First-principles data

PET-OMat-S (machine-learned potential) gives the (11-20) surface of LaNiGa in P63/mmc (8.5 Å film) a surface formation energy of 1.1 J m⁻².

GW (G0W0@r2SCAN) predicts that Sc3InCr2O12 in Amm2, No. 38 has an absorption edge at α = 10 μm⁻¹ of 4.291 eV, a reflectance at 589 nm of 15.01 %, a n(589 nm) of 2.265, an absorption index k at 589 nm of 0.000, a n(193 nm) of 1.975 and an absorption index k at 193 nm of 1.247.

DFT-LDA gives Cs2MnCl4 in C2/m, No. 12 a maximum local spin moment of 4.658 μB. When Cs2MnCl4 (α (low-temperature, K2NiF4 type), I4/mmm) is measured, the ordered moment is 4.9 μB (for Mn, 4.2 K, neutron diffraction).

DFT (PBEsol) predicts that a neutral Cd vacancy (next to 3 S and 1 Te) in Mg3Cd3STe5 in P3m1 (48-atom cell) (remark: doubtful: the moment doesn't fit the electron count, so bands are partly filled on this k-mesh) has a net spin magnetisation per cell of 0.600 μB and a maximum local spin moment of 0.101 μB.

hybrid DFT (HSE06) predicts that a neutral missing titanium atom (site 1 of 5) in Ti5CrC2N4 in P1, No. 1 (24-atom cell, chemical potentials of the pure elements) (remark: doubtful: it includes the strain energy of another functional's geometry) has a formation energy of 5.3 eV.

MVS gives a barium-on-rubidium substitution (site 1 of 2) in Rb2InBiBr6 in R3, No. 146 (1 of 6 replaced) a maximum local spin moment of 0.480 μB.

DFT (r2SCAN) gives BaCaCdSb2 in Cmc2_1, No. 36 a mean atomic volume of 33 Å3/atom.

SOGGA predicts that a nitrogen-on-oxygen substitution (site 2 of 2) in TaV2MoO6 in P1, No. 1 (1 of 18 replaced) (remark: doubtful: it includes the strain energy of another functional's geometry) has an energy of substitution of 2.0 eV.

r2SCAN+rVV10 predicts that a chlorine-on-tellurium substitution (6-fold site) in GeAs2Te4 in R-3m, No. 166 (1 of 16 replaced) has a lattice parameter along the a axis of 4.095 angstrom, a lattice constant c of 40.28 angstrom, a mean dopant-site bond length (CN = 6) of 3.013 angstrom and a ΔV_atom/V_atom of 0.359 %.

DFT (r2SCAN) gives a molybdenum-on-scandium substitution in NiAs-type ScTe in P6_3/mmc, No. 194 (1 of 24 replaced) an energy of substitution of 3.7 eV.

DFT (r2SCAN) predicts that a neutral missing yttrium atom (site 2 of 2) in La12Y3Sc in P4/mmm, No. 123 (32 atoms/cell) has an electronic density of states near the Fermi level (within about 0.4 eV) of 1.453 states/eV per atom.

MACE-MPA-0 (machine-learned potential) gives the (10-10) surface of SnGe in P63mc (3.7 Å film, hydrogen-capped) a surface formation energy with respect to the bulk and H2 molecules of 0.300 J m⁻².

r2SCAN+D3(BJ) gives GaAl4N2P3 in I-4m2, No. 119 a mean atomic volume of 16 Å3/atom.

r2SCAN+rVV10 predicts that Br substituting for Se (site 1 of 2) in Pb8S5Se3 in P2/m (1 in 6) (remark: doubtful: it includes the strain energy of another functional's geometry) has an energy of substitution of 0.1 eV.

DFT (PBEsol) gives Co3PdNi3 in R3, No. 146 an electronic density of states near the Fermi level (within about 0.4 eV) of 1.148 states/eV per atom, a spin polarization near the Fermi level of -63.43 % and a maximum local spin moment of 1.748 μB.

N12 predicts that the (110) surface plane of Ta2Nb5 in I4/mmm, No. 139 (film 6.9 angstroms in thickness) has an electronic density of states near the Fermi level (within about 0.2 eV) of 1.356 states/eV per atom.